an adlayer of CH3C on N/Ti-terminated TiN(100) (1.07 nm² cell) was studied in rev-vdW-DF2, where its Φ(θ = 0.9 nm⁻²) equals 3.26 eV, its average Bader charge per adsorbate at a coverage of 0.9 nm⁻² equals -0.24 e, its Φ(θ = 1.9 nm⁻²) equals 3.33 eV, its average Bader charge per adsorbate at a coverage of 1.9 nm⁻² equals -0.25 e, its Φ(θ = 3.7 nm⁻²) equals 3.37 eV and its average Bader charge per adsorbate at a coverage of 3.7 nm⁻² equals -0.23 e. Within LAK + Landauer transport, interstitial O at the asymmetric 53° grain boundary (12 -10 -2 3)/(-4 -6 10 13) in hcp Ru (site ranked 65 of 161 by stability with a machine-learned interatomic potential (1 = most stable), 0.77 solute atoms/nm²) (remark: the same calculation in r2SCAN missed its lab check on pure metals' clean boundaries) is found to have a ΔRA relative to the clean boundary of 0.069 fΩ m², an ASR (area-specific resistance) of 0.864 fΩ m², a ⟨R⟩ from the (12 -10 -2 3) grain side of 54.4 %, a ⟨R⟩ from the (-4 -6 10 13) grain side of 61.3 % and a Landauer conductance per unit area of 0.6696 ×10¹⁵ S/m². Within PBEsol on HSE06 geometries, the Li_Zn–V_O center in monoclinic IGZO (P2/m) (Ga and Zn ordered in rows, charge 0, spin 1/2, on the O site with 3 In and 1 Zn at a mean 2.12 Å, about Cs symmetry, nucleus: Zn with 4 O at 1.97 to 2.03 Å, 4.85 Å from the atom with the most spin) (remark: this charge is never the stable one; the isotropic part lacks core polarization) is found to have an a_iso(⁶⁷Zn) of 14.0 MHz and a ⁶⁷Zn anisotropic hyperfine constant b (A∥ = a + 2b) of 0.40 MHz. the gas-phase ion-pair formation e⁻ + Mo(NtBu)(NMe2)2 → Mo(NMe2)2⁻ + NtBu⁺ (rearranged) + e⁻ was studied in B2GP-PLYP-D3(BJ)//ωB97X-D3(BJ) (remark: not checked against measurements; the double hybrid and the other functionals disagree; a ground state's spin is unsure; spin-contaminated), where its thermodynamic threshold (T = 0 K) equals 10.79 eV. Within RPBE//r2SCAN+rVV10, the reaction O(g) → O(surface) on clean Cu(100) surface after uptake of 1.0 O atoms/nm² (lateral cell area of 1.01 nm²) (remark: r2SCAN+rVV10 missed its lab check) is found to have a mean energy change of the reaction on going from zero to this coverage of -4.41 eV. Hf0.5Zr0.5O2 with the monoclinic P21/c structure, Be acceptors on 9.38% of the cation sublattice, O-site vacancies (4.69%) providing charge compensation (σ = 0, single SQS configuration, Zr15Hf14Be3O61) was studied in DFT-r2SCAN (remark: not checked against measurements), where its average high-frequency dielectric constant ε∞ equals 4.45. Within PBE0-D3(BJ), the gas-phase reaction TiCp(NMe2)3 + H2O → Ti(NMe2)3(OH) + CpH (remark: not checked against measurements; the barrier from the reactants' complex may be much higher) is found to have a one-step activation enthalpy at 298 K relative to the separated reactants of 78.3 kJ/mol and a single-step activation entropy from isolated reactants at T = 298 K, p = 1 bar of -151 J/(mol K). Within r2SCAN+rVV10//rev-vdW-DF2, the elementary step CCCC* → CCC* + C* on NiSi(111) with mixed Ni/Si termination (remark: the same calculation in rev-vdW-DF2 missed its lab check; the saddle has no imaginary mode on a rigid slab; the surface itself rearranges; the barrier may be too low, as DFT didn't follow the whole path; the barrier may be far too high, as the path may not begin at the reactant's lowest pose) is found to have a reaction barrier measured from the adsorbed reactant of 1.61 eV.